{"formula": "monoclinic NbSnSe4", "sg": "#12", "xc": "r²SCAN+D3(BJ)", "average layer-to-layer distance [Å]": 6.019}